Computed values

When the recoil ejection of Hf from the surface of hydroxylated monoclinic HfO2(-111), with 2.3 terminal OH and 2.3 bridging OH per nm² (kick along the outward normal to the Hf atom, which has 6 Hf-O bonds to the surface and lies 2.28 Å below the highest atom, 1.31 nm² cell at 0 K, one trajectory after a recoil of 22.24 eV) is calculated with r2SCAN molecular dynamics (remark: may be off, as the trajectory didn't conserve energy well), the HfO2(OH) exit angle relative to the normal as it clears the surface is 31 °, the tangential translational energy of the HfO2(OH) fragment as it breaks free of the surface is 0.78 eV, the kinetic energy of HfO2(OH) in its center-of-mass frame as it clears the surface is 0.75 eV, the kinetic energy Ek of the slab as the HfO2(OH) comes free of the surface is 3.18 eV and the displacement of the most displaced slab atom as the departing HfO2(OH) clears the surface is 2.18 Å.